{"formula": "SiO₂/Si(001) (biaxial strain: 1.5%, compressive)", "case": "Si atom (bonded to 1 H at 1.46 Å, 2 O at 1.62 to 1.76 Å and 1 Si at 2.31 Å; bonded to the added H; 0.2 Å into the Si from the interface) at interstitial H (charge +1; 0.5 Å into the amorphous SiO2 from the interface) in a stack", "xc": "r²SCAN ΔSCF on HSE06 geometries", "remark": "atoms' shifts narrowly missed their lab check; one small model of the interface; includes a wider rearrangement of the stack; the frozen core made Si's shifts 12% too large in test molecules", "core-level Si 2p binding-energy shift (relative to the mean line inside the Si without the defect) [eV]": 2.93}
{"formula": "diamond cubic elemental silicon", "sg": "Fd-3m, no. 227", "case": "aluminum–indium complex (Al_Si–In_Si), charge 0, atom: Si with 3 Si at 2.34 to 2.37 Å and 1 Al at 2.39 Å, 2.4 Å from the defect", "xc": "HSE06 ΔSCF on r²SCAN geometries", "remark": "such values missed their lab check; one k-point can split like atoms by about 0.3 eV; the frozen core may make Si's shifts 10 to 20% too large", "core-level Si 2p binding-energy shift (relative to the perfect crystal) [eV]": -0.39}
{"formula": "4H-SiC/SiO₂ heterostructure formed on the polar faces (model no. 4)", "case": "Si atom (bonded to 4 C at 1.85 to 1.89 Å; 1.9 Å from the defect's centre; 1.4 Å into the 4H-SiC from the interface at the C face (000-1) of 4H-SiC) at a C dangling bond (backed by three Si) (charge 0; spin moment 1 μB; 0.9 Å into the 4H-SiC from the interface at the C face (000-1) of 4H-SiC) in a stack", "xc": "r²SCAN ΔSCF on HSE06 geometries", "remark": "atoms' shifts narrowly missed their lab check; one small model of the interface; the mean of any spin-split line; the frozen core made Si's shifts 12% too large in test molecules", "core-level Si 2p binding-energy shift (relative to the mean line inside the 4H-SiC without the defect) [eV]": 0.13}